Computed values

* F atom transfer from adsorbed SiCl₂F₂ to the Si-terminated C54-TiSi₂(111) surface, leaving SiCl₂F*: rev-vdW-DF2 (remark: DFT didn't follow the whole path) Si-F distance in the transition state (breaking bond) 1.73 Å, magnitude of the transition state's imaginary frequency (rigid slab) 37 cm-1, net Bader charge on the adsorbate in the transition state -0.51 e, zero-point correction to the forward barrier -0.03 eV
* dissociation of adsorbed SiF₃N(CH₃)₂ into adsorbed SiF₂N(CH₃)₂ and F on Mo/Si-terminated tetragonal MoSi₂(110): rev-vdW-DF2 (remark: DFT didn't follow the whole path) Si-F distance in the transition state (breaking bond) 1.67 Å, magnitude of the transition state's imaginary frequency (rigid slab) 86 cm-1, net Bader charge on the adsorbate in the transition state -0.30 e, zero-point correction to the forward barrier -0.02 eV